First-principles data

Crystal	Space group	Case	Method	Result
Hg2Cd3Se2Te3	Cm	(010) facet, film thickness 6.7 Å	DFT-PBEsol	IP 5.25 eV
Al3CuY2	Cm	(010) facet, film thickness 11.1 Å	hybrid DFT (HSE06)	theoretical electronic band gap 0.00 eV
Al5Ru6Mo	Immm	-	DFT-PBEsol	electronic DOS in a window of about ±0.4 eV centered on the Fermi energy 0.543 states/eV per atom; G_VRH 116.8 GPa; VRH-averaged elastic modulus E 300.8 GPa; ν (Hill average) 0.288; longitudinal wave velocity of the polycrystalline aggregate 6.733 km s⁻¹; S-wave velocity of the polycrystalline material 3.676 km s⁻¹
CuC4N6	P42/mnm	-	r²SCAN+rVV10	magnetization M 0.09 μB per atom
La3Cu2Zn7	C2/m	(100) surface, 8.8 Å film	HSE12s	workfunction 3.09 eV
Al2TeSe4	I4/m	-	PBEsol+D3(BJ)	elastic constant C44 24.47 GPa; ν (Hill average) 0.194; longitudinal wave velocity of the polycrystalline aggregate 3.869 km s⁻¹; S-wave velocity of the polycrystalline material 2.384 km s⁻¹; Debye temperature ΘD from the average sound velocity 272.3 K
In2AuNiPd	P3m1	Au_Ni× center (next to 1 Au, 7 In and 3 Ni), 30-atom cell, μi = μi(pure element)	PET-OMat-S (machine-learned potential)	energy of formation -0.12 eV
PdPtCa2	Fm-3m	(110) facet, film thickness 7.3 Å	hybrid DFT (HSE06)	workfunction 3.29 eV
ZnPdNiLa2	Cm	-	MACE-MPA-0 (machine-learned potential)	average volume per atom 22.1 Å³/atom
NiNb3	Pm-3n	-	DFT (r2SCAN)	average volume per atom 16.3 Å³/atom
PtRh2V3	P4/mmm	(110) facet, film thickness 7.6 Å	PET-MAD-S 1.6 (machine-learned potential)	surface energy σ 2.77 J m⁻²
GeSi11	R3	Sn_Ge center, 1 in every 4 substituted	hybrid DFT (HSE06)	theoretical width of the largest electronic gap close to EF 0.925 eV; theoretical energy separation between the highest filled and lowest empty states 0.925 eV